amorphous InGaZnO4 with a low mass density of 5.53 g cm⁻³, In atom (bonded to 6 O; 3.85 Å from the defect) at an O vacancy holding one H (charge -1; as H on metal; the missing O was bonded to 1 In and 2 Ga; nearest metals Ga at 1.6 Å, In at 2.3 Å, Ga at 2.6 Å, Zn at 3.5 Å and Ga at 3.5 Å) by HSE06 on r2SCAN geometries (remark: such values missed their lab check, which had only other elements; a learned potential made the glass; metals trap two of the electrons, and in HSE06 such forms are almost never as stable as charge +1; includes a lasting rearrangement of the glass) => C_Q(¹¹⁵In) -87 MHz